DFT results

According to r²SCAN+rVV10, rhombohedral Pt3Te4(0001) with a hexagonal YGa2(11-20) overlayer has a work of separation of 1.35 J/m², a shortest distance across of 2.65 Å and a contact potential of -0.41 eV.